Relaxed structures from a DFT study of Ta at the coincidence interface of Mo(110) with Si-terminated 3C-SiC(111)

They can include metastable forms and reference structures, such as a clean host or a free molecule. Learned potentials proposed many of the starting structures, and made any amorphous part.

A periodic cell (C40Mo70Si40Ta), relaxed in r2SCAN with the first 32 atoms held:
151
Lattice="-2.7286 7.7175 0 -10.9142 0 0 0.1092 -0.5503 23.1472" pbc="T T T"
Si -10.949 0.038 20.033
Si -5.492 0.038 20.033
Si -10.917 6.227 20.016
Si -5.46 6.227 20.016
Si -8.182 1.572 20.094
Si -2.725 1.572 20.094
Si -10.912 3.148 20.081
Si -5.455 3.148 20.081
Si -8.202 4.701 20.083
Si -2.745 4.701 20.083
C -7.278 0.025 20.551
C -1.821 0.025 20.551
C -10.006 4.699 20.576
C -4.549 4.699 20.576
C -12.711 6.24 20.667
C -7.254 6.24 20.667
C -10.028 1.592 20.796
C -4.571 1.592 20.796
C -7.26 3.145 20.77
C -1.803 3.145 20.77
Mo -10.318 -0.107 22.623
Mo -4.861 -0.107 22.623
Mo -8.581 2.448 22.64
Mo -3.124 2.448 22.64
Mo -12.339 5.031 22.587
Mo -6.882 5.031 22.587
Mo -7.63 -0.115 22.688
Mo -2.173 -0.115 22.688
Mo -11.343 2.441 22.689
Mo -5.886 2.441 22.689
Mo -9.587 5.02 22.696
Mo -4.13 5.02 22.696
Mo -9.624 1.731 1.701
Mo -6.886 1.747 1.665
Mo -4.164 1.731 1.701
Mo -1.428 1.747 1.668
Mo -10.567 4.297 1.655
Mo -7.829 4.315 1.688
Mo -5.106 4.297 1.657
Mo -2.373 4.315 1.692
Mo -11.478 6.867 1.693
Mo -8.713 6.888 1.7
Mo -6.013 6.868 1.694
Mo -3.256 6.887 1.704
Mo -10.566 0.468 3.894
Mo -7.838 0.466 3.905
Mo -5.109 0.478 3.886
Mo -2.374 0.468 3.913
Mo -11.475 3.036 3.895
Mo -8.746 3.038 3.878
Mo -6.011 3.041 3.89
Mo -3.282 3.044 3.889
Mo -12.374 5.611 3.895
Mo -9.659 5.628 3.892
Mo -6.918 5.61 3.879
Mo -4.192 5.628 3.906
Mo -9.684 1.762 6.113
Mo -6.95 1.778 6.092
Mo -4.217 1.783 6.112
Mo -1.475 1.773 6.107
Mo -10.571 4.336 6.075
Mo -7.858 4.345 6.065
Mo -5.102 4.343 6.093
Mo -2.399 4.336 6.103
Mo -11.503 6.936 6.095
Mo -8.772 6.931 6.092
Mo -6.027 6.946 6.079
Mo -3.299 6.913 6.114
Mo -6.893 5.694 8.14
Mo -9.715 5.688 8.246
Mo -11.469 3.034 8.324
Mo -8.812 3.067 8.264
Mo -3.328 3.086 8.337
Mo -6.01 3.151 8.284
Mo -12.395 5.565 8.304
Mo -10.628 0.457 8.403
Mo -7.932 0.544 8.361
Mo -5.23 0.568 8.363
Mo -2.462 0.553 8.369
Mo -4.175 5.71 8.409
Mo -7.927 4.593 10.13
Ta -7.007 2.247 10.536
Mo -10.536 4.565 10.459
Mo -6.841 6.785 10.485
Mo -9.901 1.611 10.594
Mo -4.332 1.697 10.568
Mo -1.89 3.065 10.604
Mo -4.673 4.528 10.59
Mo -12.918 6.241 10.6
Mo -9.702 7.301 10.618
Mo -1.575 0.011 10.661
Si -2.751 4.617 12.516
Si -10.887 -0.019 12.603
Si -5.416 -0.009 12.588
Si -8.225 1.458 12.629
Si -2.706 1.521 12.596
Si -10.933 3.072 12.551
Si -5.451 3.067 12.593
Si -8.176 4.618 12.556
Si -10.942 6.095 12.574
Si -5.455 6.184 12.581
C -7.27 -0.069 13.168
C -1.783 -0.009 13.212
C -10.015 1.527 13.189
C -4.522 1.536 13.213
C -7.271 3.025 13.178
C -1.818 3.078 13.187
C -9.994 4.585 13.202
C -4.549 4.626 13.165
C -12.732 6.146 13.2
C -7.254 6.165 13.233
Si -7.264 -0.028 15.07
Si -1.808 0.008 15.088
Si -4.538 1.547 15.093
Si -10.008 1.551 15.082
Si -7.271 3.064 15.068
Si -1.823 3.096 15.07
Si -10.003 4.619 15.076
Si -4.548 4.636 15.063
Si -12.73 6.168 15.078
Si -7.26 6.176 15.094
C -9.084 0.008 15.656
C -3.618 0.014 15.683
C -6.36 1.526 15.677
C -0.906 1.556 15.682
C -9.086 3.085 15.68
C -3.635 3.102 15.678
C -11.816 4.627 15.673
C -6.356 4.615 15.664
C -9.078 6.163 15.679
C -3.626 6.176 15.673
Si -9.088 0.024 17.553
Si -3.629 0.026 17.565
Si -6.372 1.559 17.573
Si -0.915 1.572 17.576
Si -9.095 3.112 17.578
Si -3.642 3.118 17.578
Si -11.822 4.648 17.561
Si -6.363 4.641 17.557
Si -9.093 6.186 17.57
Si -3.637 6.189 17.567
C -10.915 6.196 18.125
C -5.458 6.192 18.126
C -10.895 0.03 18.152
C -5.436 0.026 18.158
C -8.193 1.579 18.186
C -2.736 1.586 18.189
C -10.914 3.103 18.184
C -5.46 3.096 18.182
C -8.163 4.648 18.177
C -2.708 4.652 18.178

A slab (C40Mo69Si40Ta, net moment 2 μB), relaxed in r2SCAN with the first 32 atoms held:
150
Lattice="-2.7286 7.7175 0 -10.9142 0 0 0 0 34.14" pbc="T T F"
Si -5.492 0.038 13.994
Si -0.035 0.038 13.994
Si -10.912 3.148 14.042
Si -5.455 3.148 14.042
Si -8.202 4.701 14.045
Si -2.745 4.701 14.045
Si -10.917 6.227 13.978
Si -5.46 6.227 13.978
Si -8.182 1.572 14.055
Si -2.725 1.572 14.055
C -7.278 0.025 14.513
C -1.821 0.025 14.513
C -10.006 4.699 14.537
C -4.549 4.699 14.537
C -12.711 6.24 14.628
C -7.254 6.24 14.628
C -7.26 3.145 14.731
C -1.803 3.145 14.731
C -10.028 1.592 14.758
C -4.571 1.592 14.758
Mo -12.339 5.031 16.548
Mo -6.882 5.031 16.548
Mo -11.343 2.441 16.65
Mo -8.581 2.448 16.601
Mo -5.886 2.441 16.65
Mo -3.124 2.448 16.601
Mo -13.046 7.61 16.584
Mo -10.358 7.602 16.65
Mo -7.589 7.61 16.584
Mo -4.901 7.602 16.65
Mo -9.587 5.02 16.657
Mo -4.13 5.02 16.657
Si -5.511 0.049 6.502
Si -0.054 0.049 6.502
Si -8.242 1.587 6.505
Si -2.785 1.587 6.505
Si -10.969 3.136 6.501
Si -5.512 3.136 6.501
Si -8.239 4.677 6.5
Si -2.781 4.677 6.5
Si -10.966 6.224 6.502
Si -5.509 6.224 6.502
C -7.318 0.047 7.099
C -1.861 0.047 7.099
C -10.051 1.594 7.099
C -4.594 1.594 7.099
C -7.324 3.131 7.096
C -1.866 3.131 7.096
C -10.049 4.68 7.095
C -4.592 4.68 7.095
C -12.775 6.221 7.095
C -7.318 6.221 7.094
Si -7.311 0.047 8.999
Si -1.854 0.047 8.999
Si -10.044 1.594 9.001
Si -4.587 1.594 9.001
Si -7.317 3.132 8.998
Si -1.86 3.132 8.998
Si -10.041 4.679 8.997
Si -4.584 4.679 8.997
Si -12.766 6.221 8.997
Si -7.309 6.221 8.996
C -9.122 0.054 9.606
C -3.665 0.054 9.605
C -6.401 1.59 9.62
C -0.944 1.59 9.62
C -9.128 3.137 9.62
C -3.671 3.137 9.62
C -11.852 4.671 9.606
C -6.395 4.671 9.606
C -9.117 6.221 9.612
C -3.66 6.221 9.612
Si -3.654 0.05 11.498
Si -9.112 0.05 11.498
Si -6.394 1.593 11.516
Si -0.937 1.593 11.516
Si -9.121 3.14 11.52
Si -3.664 3.14 11.52
Si -11.844 4.675 11.501
Si -6.387 4.675 11.501
Si -9.115 6.217 11.507
Si -3.658 6.217 11.507
C -10.913 0.053 12.111
C -5.456 0.053 12.111
C -8.213 1.605 12.144
C -2.756 1.604 12.143
C -10.936 3.124 12.139
C -5.479 3.124 12.139
C -8.185 4.675 12.132
C -2.728 4.674 12.132
C -10.934 6.219 12.082
C -5.477 6.219 12.082
Mo -9.497 1.159 18.834
Mo -6.762 1.177 18.795
Mo -4.042 1.158 18.834
Mo -1.302 1.176 18.792
Mo -10.442 3.724 18.786
Mo -7.707 3.745 18.822
Mo -4.988 3.725 18.783
Mo -2.249 3.744 18.822
Mo -11.347 6.298 18.825
Mo -8.592 6.311 18.837
Mo -5.893 6.299 18.825
Mo -3.133 6.31 18.837
Mo -8.605 2.448 21.034
Mo -5.872 2.447 21.038
Mo -3.148 2.448 21.015
Mo -11.337 2.45 21.038
Mo -12.233 5.015 21.045
Mo -6.784 5.018 21.032
Mo -13.15 7.593 21.029
Mo -7.702 7.596 21.041
Mo -9.516 5.033 21.053
Mo -4.055 5.027 21.052
Mo -10.421 7.582 21.06
Mo -4.968 7.589 21.06
Mo -6.783 1.142 23.274
Mo -9.52 1.151 23.261
Mo -4.062 1.152 23.277
Mo -1.334 1.163 23.254
Mo -7.69 3.744 23.26
Mo -4.96 3.73 23.258
Mo -2.234 3.743 23.275
Mo -10.426 3.752 23.278
Mo -11.335 6.313 23.287
Mo -8.603 6.298 23.289
Mo -5.882 6.31 23.257
Mo -3.142 6.302 23.259
Ta -8.604 2.446 25.479
Mo -5.873 2.442 25.498
Mo -3.147 2.446 25.519
Mo -11.337 2.452 25.498
Mo -12.255 5.028 25.547
Mo -9.531 5.045 25.532
Mo -6.796 5.028 25.513
Mo -4.065 5.024 25.485
Mo -13.144 7.583 25.513
Mo -10.408 7.566 25.533
Mo -7.685 7.582 25.546
Mo -4.96 7.586 25.486
Mo -1.293 1.118 27.639
Mo -9.63 1.207 27.649
Mo -3.997 1.175 27.584
Mo -6.813 1.294 27.577
Mo -10.401 3.597 27.574
Mo -2.3 3.717 27.584
Mo -5.005 3.772 27.638
Mo -5.767 6.287 27.641
Mo -3.258 6.323 27.641
Mo -7.578 3.683 27.65

A slab (C40Mo69Si40Ta, net moment 2 μB), relaxed in r2SCAN with the first 32 atoms held:
150
Lattice="-2.7286 7.7175 0 -10.9142 0 0 0 0 34.14" pbc="T T F"
Si -5.492 0.038 13.994
Si -0.035 0.038 13.994
Si -10.912 3.148 14.042
Si -5.455 3.148 14.042
Si -8.202 4.701 14.045
Si -2.745 4.701 14.045
Si -10.917 6.227 13.978
Si -5.46 6.227 13.978
Si -8.182 1.572 14.055
Si -2.725 1.572 14.055
C -7.278 0.025 14.513
C -1.821 0.025 14.513
C -10.006 4.699 14.537
C -4.549 4.699 14.537
C -12.711 6.24 14.628
C -7.254 6.24 14.628
C -7.26 3.145 14.731
C -1.803 3.145 14.731
C -10.028 1.592 14.758
C -4.571 1.592 14.758
Mo -12.339 5.031 16.548
Mo -6.882 5.031 16.548
Mo -11.343 2.441 16.65
Mo -8.581 2.448 16.601
Mo -5.886 2.441 16.65
Mo -3.124 2.448 16.601
Mo -13.046 7.61 16.584
Mo -10.358 7.602 16.65
Mo -7.589 7.61 16.584
Mo -4.901 7.602 16.65
Mo -9.587 5.02 16.657
Mo -4.13 5.02 16.657
Si -5.511 0.049 6.502
Si -0.053 0.049 6.502
Si -8.242 1.587 6.505
Si -2.785 1.587 6.505
Si -10.969 3.136 6.501
Si -5.512 3.136 6.501
Si -8.239 4.677 6.5
Si -2.781 4.677 6.5
Si -10.966 6.224 6.502
Si -5.509 6.224 6.502
C -7.318 0.047 7.098
C -1.861 0.047 7.098
C -10.051 1.594 7.099
C -4.594 1.594 7.099
C -7.324 3.131 7.096
C -1.866 3.131 7.096
C -10.049 4.68 7.095
C -4.592 4.68 7.095
C -12.775 6.221 7.094
C -7.318 6.221 7.094
Si -7.311 0.047 8.998
Si -1.854 0.047 8.998
Si -10.044 1.594 9.001
Si -4.587 1.594 9.001
Si -7.317 3.132 8.998
Si -1.86 3.132 8.998
Si -10.041 4.679 8.997
Si -4.584 4.679 8.997
Si -12.766 6.221 8.996
Si -7.309 6.221 8.996
C -9.122 0.054 9.605
C -3.665 0.054 9.605
C -6.401 1.59 9.619
C -0.944 1.59 9.619
C -9.128 3.138 9.62
C -3.671 3.137 9.62
C -11.852 4.671 9.606
C -6.395 4.671 9.606
C -9.117 6.221 9.611
C -3.66 6.221 9.611
Si -9.112 0.05 11.498
Si -3.654 0.05 11.498
Si -6.394 1.593 11.516
Si -0.937 1.593 11.516
Si -9.121 3.14 11.52
Si -3.664 3.14 11.52
Si -11.844 4.675 11.501
Si -6.387 4.675 11.5
Si -9.115 6.217 11.507
Si -3.658 6.217 11.507
C -10.913 0.053 12.111
C -5.456 0.053 12.111
C -8.213 1.605 12.144
C -2.756 1.604 12.143
C -10.936 3.124 12.139
C -5.48 3.124 12.139
C -8.185 4.675 12.132
C -2.728 4.675 12.132
C -10.934 6.219 12.082
C -5.477 6.219 12.082
Mo -9.497 1.159 18.833
Mo -6.761 1.179 18.795
Mo -4.041 1.16 18.833
Mo -1.302 1.177 18.793
Mo -10.441 3.726 18.785
Mo -7.707 3.745 18.819
Mo -4.987 3.728 18.783
Mo -2.248 3.745 18.823
Mo -11.346 6.299 18.824
Mo -8.591 6.314 18.837
Mo -5.893 6.299 18.828
Mo -3.131 6.312 18.839
Mo -11.333 2.45 21.04
Mo -8.604 2.451 21.037
Mo -5.873 2.452 21.037
Mo -3.149 2.451 21.014
Mo -12.228 5.013 21.045
Mo -6.782 5.024 21.032
Mo -13.148 7.592 21.026
Mo -7.705 7.602 21.041
Mo -9.511 5.034 21.054
Mo -4.051 5.027 21.051
Mo -10.423 7.584 21.06
Mo -4.968 7.593 21.056
Mo -1.324 1.175 23.239
Mo -5.888 6.301 23.242
Mo -6.789 1.149 23.276
Mo -9.51 1.165 23.278
Mo -4.071 1.16 23.275
Mo -7.695 3.732 23.277
Mo -4.966 3.729 23.255
Mo -2.226 3.747 23.273
Mo -10.419 3.752 23.281
Mo -11.33 6.317 23.286
Mo -8.607 6.298 23.292
Mo -3.135 6.301 23.254
Mo -8.602 2.45 25.475
Mo -5.897 2.441 25.501
Mo -11.314 2.458 25.503
Mo -3.152 2.471 25.519
Mo -9.525 5.024 25.525
Mo -6.795 5.023 25.516
Mo -4.06 5.004 25.486
Mo -13.125 7.588 25.515
Mo -10.415 7.59 25.531
Mo -7.713 7.578 25.547
Ta -4.957 7.588 25.48
Mo -12.239 5.034 25.55
Mo -9.608 1.219 27.629
Mo -3.999 1.188 27.574
Mo -6.828 1.296 27.579
Mo -10.39 3.605 27.573
Mo -7.609 3.667 27.621
Mo -2.281 3.723 27.589
Mo -3.253 6.323 27.648
Mo -1.282 1.134 27.662
Mo -4.999 3.781 27.652
Mo -5.764 6.251 27.675

A slab (C40Mo69Si40Ta, net moment 2 μB), relaxed in r2SCAN with the first 32 atoms held:
150
Lattice="-2.7286 7.7175 0 -10.9142 0 0 0 0 34.14" pbc="T T F"
Si -5.492 0.038 13.994
Si -0.035 0.038 13.994
Si -10.912 3.148 14.042
Si -5.455 3.148 14.042
Si -8.202 4.701 14.045
Si -2.745 4.701 14.045
Si -10.917 6.227 13.978
Si -5.46 6.227 13.978
Si -8.182 1.572 14.055
Si -2.725 1.572 14.055
C -7.278 0.025 14.513
C -1.821 0.025 14.513
C -10.006 4.699 14.537
C -4.549 4.699 14.537
C -12.711 6.24 14.628
C -7.254 6.24 14.628
C -7.26 3.145 14.731
C -1.803 3.145 14.731
C -10.028 1.592 14.758
C -4.571 1.592 14.758
Mo -12.339 5.031 16.548
Mo -6.882 5.031 16.548
Mo -11.343 2.441 16.65
Mo -8.581 2.448 16.601
Mo -5.886 2.441 16.65
Mo -3.124 2.448 16.601
Mo -13.046 7.61 16.584
Mo -10.358 7.602 16.65
Mo -7.589 7.61 16.584
Mo -4.901 7.602 16.65
Mo -9.587 5.02 16.657
Mo -4.13 5.02 16.657
Si -5.511 0.049 6.503
Si -0.053 0.049 6.503
Si -8.242 1.587 6.505
Si -2.785 1.587 6.505
Si -10.969 3.136 6.502
Si -5.512 3.136 6.501
Si -8.239 4.677 6.501
Si -2.781 4.677 6.501
Si -10.966 6.224 6.502
Si -5.509 6.224 6.502
C -7.318 0.047 7.099
C -1.861 0.047 7.099
C -10.051 1.594 7.099
C -4.594 1.594 7.099
C -7.324 3.131 7.096
C -1.866 3.131 7.096
C -10.049 4.68 7.096
C -4.592 4.68 7.096
C -12.775 6.221 7.095
C -7.318 6.221 7.095
Si -7.311 0.047 8.999
Si -1.854 0.047 8.999
Si -10.044 1.594 9.001
Si -4.587 1.594 9.001
Si -7.317 3.132 8.999
Si -1.86 3.132 8.999
Si -10.041 4.679 8.998
Si -4.584 4.679 8.997
Si -12.766 6.221 8.997
Si -7.309 6.221 8.997
C -9.122 0.054 9.606
C -3.665 0.054 9.606
C -6.401 1.59 9.62
C -0.944 1.591 9.62
C -9.128 3.137 9.621
C -3.671 3.137 9.62
C -11.852 4.671 9.607
C -6.395 4.671 9.606
C -9.117 6.221 9.612
C -3.66 6.221 9.612
Si -9.112 0.05 11.498
Si -3.654 0.05 11.498
Si -6.395 1.593 11.516
Si -0.937 1.593 11.516
Si -9.121 3.14 11.52
Si -3.664 3.14 11.52
Si -11.844 4.675 11.501
Si -6.387 4.675 11.501
Si -9.115 6.217 11.507
Si -3.658 6.217 11.507
C -10.913 0.053 12.111
C -5.456 0.053 12.111
C -8.213 1.605 12.144
C -2.756 1.604 12.144
C -10.936 3.124 12.14
C -5.479 3.124 12.139
C -8.185 4.675 12.132
C -2.728 4.674 12.132
C -10.934 6.219 12.082
C -5.477 6.219 12.082
Mo -9.497 1.16 18.831
Mo -6.761 1.178 18.795
Mo -4.041 1.159 18.835
Mo -1.303 1.178 18.791
Mo -10.442 3.725 18.786
Mo -7.707 3.745 18.821
Mo -4.986 3.726 18.782
Mo -2.248 3.746 18.822
Mo -11.346 6.299 18.823
Mo -8.591 6.312 18.835
Mo -5.893 6.299 18.828
Mo -3.131 6.312 18.838
Mo -3.147 2.45 21.015
Mo -11.334 2.45 21.037
Mo -8.602 2.451 21.037
Mo -5.872 2.451 21.039
Mo -12.232 5.014 21.046
Mo -6.782 5.022 21.029
Mo -13.149 7.595 21.023
Mo -7.704 7.602 21.044
Mo -9.513 5.035 21.052
Mo -4.053 5.028 21.054
Mo -10.424 7.583 21.057
Mo -4.967 7.59 21.061
Mo -9.515 1.162 23.274
Mo -6.785 1.151 23.279
Mo -4.063 1.156 23.276
Mo -1.328 1.164 23.25
Mo -7.695 3.736 23.271
Mo -4.963 3.731 23.253
Mo -2.227 3.743 23.275
Mo -10.42 3.751 23.275
Mo -11.333 6.32 23.284
Mo -8.602 6.299 23.287
Mo -5.885 6.312 23.253
Mo -3.141 6.301 23.262
Mo -5.893 2.442 25.488
Mo -11.316 2.452 25.488
Mo -8.601 2.451 25.469
Mo -3.15 2.455 25.523
Mo -12.24 5.033 25.544
Mo -9.525 5.031 25.511
Mo -6.79 5.024 25.513
Mo -4.062 5.032 25.472
Mo -13.136 7.592 25.501
Mo -10.413 7.586 25.519
Mo -7.693 7.582 25.537
Mo -4.957 7.591 25.479
Mo -1.278 1.116 27.633
Mo -9.61 1.207 27.615
Mo -4 1.156 27.572
Mo -6.813 1.3 27.564
Mo -10.388 3.598 27.562
Mo -7.664 3.684 27.605
Mo -2.255 3.725 27.58
Mo -5.794 6.317 27.633
Mo -3.251 6.328 27.635
Ta -4.983 3.769 27.707

A slab (C40Mo69Si40Ta, net moment 2 μB), relaxed in r2SCAN with the first 32 atoms held:
150
Lattice="-2.7286 7.7175 0 -10.9142 0 0 0 0 34.14" pbc="T T F"
Si -5.492 0.038 13.994
Si -0.035 0.038 13.994
Si -10.912 3.148 14.042
Si -5.455 3.148 14.042
Si -8.202 4.701 14.045
Si -2.745 4.701 14.045
Si -10.917 6.227 13.978
Si -5.46 6.227 13.978
Si -8.182 1.572 14.055
Si -2.725 1.572 14.055
C -7.278 0.025 14.513
C -1.821 0.025 14.513
C -10.006 4.699 14.537
C -4.549 4.699 14.537
C -12.711 6.24 14.628
C -7.254 6.24 14.628
C -7.26 3.145 14.731
C -1.803 3.145 14.731
C -10.028 1.592 14.758
C -4.571 1.592 14.758
Mo -12.339 5.031 16.548
Mo -6.882 5.031 16.548
Mo -11.343 2.441 16.65
Mo -8.581 2.448 16.601
Mo -5.886 2.441 16.65
Mo -3.124 2.448 16.601
Mo -13.046 7.61 16.584
Mo -10.358 7.602 16.65
Mo -7.589 7.61 16.584
Mo -4.901 7.602 16.65
Mo -9.587 5.02 16.657
Mo -4.13 5.02 16.657
Si -5.511 0.049 6.502
Si -0.054 0.049 6.502
Si -8.242 1.587 6.505
Si -2.785 1.587 6.505
Si -10.969 3.136 6.501
Si -5.512 3.136 6.501
Si -8.239 4.677 6.5
Si -2.781 4.677 6.5
Si -10.966 6.224 6.502
Si -5.509 6.224 6.502
C -7.318 0.047 7.099
C -1.861 0.047 7.099
C -10.051 1.594 7.099
C -4.594 1.594 7.099
C -7.324 3.131 7.096
C -1.867 3.131 7.096
C -10.049 4.68 7.095
C -4.592 4.68 7.095
C -12.776 6.221 7.094
C -7.318 6.221 7.094
Si -7.311 0.047 8.999
Si -1.854 0.047 8.999
Si -10.044 1.594 9.001
Si -4.587 1.594 9.001
Si -7.317 3.132 8.998
Si -1.86 3.132 8.998
Si -10.041 4.679 8.997
Si -4.584 4.679 8.997
Si -12.766 6.221 8.996
Si -7.309 6.221 8.996
C -9.122 0.054 9.605
C -3.665 0.054 9.605
C -6.401 1.59 9.619
C -0.944 1.59 9.62
C -9.128 3.138 9.62
C -3.671 3.137 9.62
C -11.852 4.671 9.606
C -6.395 4.671 9.606
C -9.117 6.221 9.611
C -3.66 6.221 9.612
Si -9.112 0.05 11.498
Si -3.655 0.05 11.498
Si -6.394 1.593 11.516
Si -0.937 1.593 11.516
Si -9.121 3.14 11.52
Si -3.664 3.14 11.52
Si -11.844 4.675 11.501
Si -6.387 4.675 11.5
Si -9.115 6.217 11.507
Si -3.658 6.217 11.507
C -10.913 0.053 12.111
C -5.456 0.053 12.111
C -8.213 1.605 12.144
C -2.756 1.604 12.143
C -10.937 3.124 12.139
C -5.48 3.124 12.139
C -8.185 4.675 12.132
C -2.728 4.674 12.132
C -10.934 6.219 12.082
C -5.477 6.219 12.082
Mo -9.496 1.161 18.833
Mo -6.762 1.178 18.795
Mo -4.041 1.159 18.834
Mo -1.302 1.178 18.792
Mo -10.441 3.726 18.785
Mo -7.706 3.745 18.819
Mo -4.987 3.727 18.783
Mo -2.249 3.745 18.821
Mo -11.347 6.298 18.822
Mo -8.592 6.313 18.836
Mo -5.893 6.299 18.827
Mo -3.132 6.313 18.838
Mo -11.337 2.45 21.039
Mo -8.604 2.45 21.034
Mo -5.872 2.451 21.037
Mo -3.147 2.45 21.015
Mo -12.229 5.017 21.042
Mo -9.513 5.034 21.05
Mo -6.784 5.023 21.031
Mo -13.15 7.593 21.025
Mo -7.703 7.6 21.043
Mo -4.052 5.026 21.053
Mo -10.421 7.586 21.059
Mo -4.968 7.592 21.059
Mo -6.788 1.15 23.273
Mo -9.514 1.165 23.272
Mo -4.065 1.155 23.273
Mo -1.329 1.165 23.251
Mo -7.694 3.737 23.274
Mo -4.965 3.732 23.255
Mo -2.231 3.742 23.279
Mo -10.42 3.751 23.276
Mo -11.333 6.315 23.285
Mo -8.603 6.301 23.29
Mo -5.879 6.311 23.253
Mo -3.141 6.305 23.256
Mo -5.885 2.438 25.503
Mo -11.315 2.458 25.491
Mo -8.604 2.453 25.465
Mo -3.145 2.454 25.503
Mo -12.243 5.038 25.534
Mo -9.525 5.027 25.522
Mo -6.797 5.025 25.499
Mo -4.061 5.03 25.477
Mo -13.137 7.589 25.498
Mo -10.417 7.59 25.519
Mo -7.696 7.577 25.525
Mo -4.966 7.595 25.49
Mo -1.277 1.12 27.631
Mo -9.59 1.232 27.598
Mo -6.845 1.302 27.576
Mo -10.392 3.615 27.561
Mo -7.614 3.69 27.609
Mo -2.298 3.709 27.575
Mo -4.999 3.784 27.632
Mo -5.745 6.271 27.635
Mo -3.235 6.334 27.632
Ta -4.015 1.185 27.676

A slab (C40Mo69Si40Ta, net moment 2 μB), relaxed in r2SCAN with the first 32 atoms held:
150
Lattice="-2.7286 7.7175 0 -10.9142 0 0 0 0 34.14" pbc="T T F"
Si -5.492 0.038 13.994
Si -0.035 0.038 13.994
Si -10.912 3.148 14.042
Si -5.455 3.148 14.042
Si -8.202 4.701 14.045
Si -2.745 4.701 14.045
Si -10.917 6.227 13.978
Si -5.46 6.227 13.978
Si -8.182 1.572 14.055
Si -2.725 1.572 14.055
C -7.278 0.025 14.513
C -1.821 0.025 14.513
C -10.006 4.699 14.537
C -4.549 4.699 14.537
C -12.711 6.24 14.628
C -7.254 6.24 14.628
C -7.26 3.145 14.731
C -1.803 3.145 14.731
C -10.028 1.592 14.758
C -4.571 1.592 14.758
Mo -12.339 5.031 16.548
Mo -6.882 5.031 16.548
Mo -11.343 2.441 16.65
Mo -8.581 2.448 16.601
Mo -5.886 2.441 16.65
Mo -3.124 2.448 16.601
Mo -13.046 7.61 16.584
Mo -10.358 7.602 16.65
Mo -7.589 7.61 16.584
Mo -4.901 7.602 16.65
Mo -9.587 5.02 16.657
Mo -4.13 5.02 16.657
Si -5.511 0.049 6.502
Si -0.054 0.049 6.502
Si -8.242 1.587 6.504
Si -2.785 1.587 6.504
Si -10.97 3.136 6.5
Si -5.512 3.136 6.5
Si -8.239 4.677 6.5
Si -2.782 4.677 6.5
Si -10.966 6.224 6.501
Si -5.509 6.224 6.501
C -7.318 0.047 7.098
C -1.861 0.047 7.098
C -10.051 1.594 7.099
C -4.594 1.594 7.098
C -7.324 3.131 7.096
C -1.867 3.131 7.096
C -10.049 4.68 7.095
C -4.592 4.68 7.095
C -12.776 6.221 7.094
C -7.318 6.221 7.094
Si -7.311 0.047 8.998
Si -1.854 0.047 8.998
Si -10.044 1.594 9
Si -4.587 1.594 9
Si -7.317 3.132 8.998
Si -1.86 3.132 8.998
Si -10.041 4.679 8.997
Si -4.584 4.679 8.997
Si -12.766 6.221 8.996
Si -7.309 6.221 8.996
C -9.122 0.054 9.605
C -3.665 0.054 9.605
C -6.401 1.591 9.619
C -0.944 1.591 9.619
C -9.128 3.138 9.62
C -3.671 3.137 9.619
C -11.852 4.671 9.605
C -6.395 4.671 9.605
C -9.118 6.221 9.611
C -3.66 6.221 9.611
Si -9.112 0.05 11.497
Si -3.654 0.05 11.497
Si -6.395 1.593 11.515
Si -0.937 1.593 11.516
Si -9.121 3.14 11.519
Si -3.664 3.14 11.519
Si -11.844 4.675 11.5
Si -6.387 4.675 11.5
Si -9.115 6.217 11.506
Si -3.658 6.217 11.507
C -10.913 0.053 12.111
C -5.456 0.053 12.111
C -8.213 1.605 12.143
C -2.756 1.604 12.143
C -10.937 3.124 12.139
C -5.479 3.124 12.139
C -8.185 4.675 12.131
C -2.728 4.674 12.131
C -10.934 6.219 12.082
C -5.477 6.219 12.082
Mo -9.497 1.161 18.833
Mo -6.761 1.178 18.795
Mo -4.041 1.159 18.834
Mo -1.304 1.177 18.794
Mo -10.442 3.725 18.785
Mo -7.707 3.747 18.82
Mo -4.985 3.725 18.785
Mo -2.248 3.747 18.82
Mo -11.345 6.301 18.823
Mo -8.592 6.313 18.837
Mo -5.892 6.299 18.827
Mo -3.131 6.313 18.838
Mo -3.149 2.446 21.02
Mo -11.336 2.452 21.039
Mo -8.604 2.451 21.036
Mo -5.875 2.452 21.034
Mo -12.231 5.013 21.046
Mo -6.78 5.022 21.03
Mo -13.15 7.594 21.025
Mo -7.703 7.6 21.04
Mo -9.512 5.036 21.055
Mo -4.053 5.027 21.053
Mo -10.424 7.585 21.06
Mo -4.965 7.59 21.057
Mo -6.782 1.149 23.279
Mo -9.518 1.169 23.273
Mo -4.059 1.166 23.264
Mo -1.326 1.169 23.253
Mo -7.692 3.73 23.27
Mo -4.957 3.734 23.252
Mo -2.227 3.749 23.276
Mo -10.422 3.751 23.279
Mo -11.336 6.322 23.285
Mo -8.604 6.294 23.283
Mo -5.883 6.313 23.259
Mo -3.136 6.307 23.256
Mo -8.607 2.448 25.473
Mo -3.148 2.449 25.523
Mo -11.314 2.462 25.498
Mo -5.885 2.452 25.502
Mo -12.251 5.034 25.543
Mo -9.524 5.023 25.522
Mo -6.776 4.988 25.5
Mo -4.056 5.031 25.482
Mo -13.145 7.595 25.51
Mo -10.453 7.59 25.525
Mo -4.95 7.596 25.487
Ta -7.711 7.561 25.586
Mo -1.29 1.138 27.638
Mo -9.597 1.238 27.623
Mo -3.965 1.232 27.637
Mo -6.818 1.313 27.58
Mo -10.384 3.613 27.57
Mo -7.595 3.681 27.63
Mo -2.284 3.735 27.578
Mo -4.988 3.789 27.648
Mo -5.754 6.294 27.641
Mo -3.249 6.342 27.645
